DFT results

[PBE] ordered ZnSn0.5Ge0.5O3 in R3, No. 146, under 16 GPa: calculated band-gap energy = 2.15 eV
[revTPSS] Al2CS in P3m1: calculated lowest direct bandgap = 2.301 eV
[SevenNet-0 (machine-learned potential)] ordered Ga0.5Al0.5Bi in P-4m2, No. 115, shear strain of +3% between the [100] and [001] directions: ΔE vs. the undeformed cell = 1.142 meV/atom, shear stress τ = 0.359 GPa
[PBE] Ga2TeS in Ima2: mass per unit volume = 4.676 g/cm³, nearest-neighbor distance averaged over all atoms = 2.613 angstrom, unit-cell edge length a = 6.331 angstrom, lattice parameter b = 7.633 angstrom, unit-cell parameter c = 8.791 angstrom, mean first-shell distance ⟨R⟩ for the Ga site = 3.473 angstrom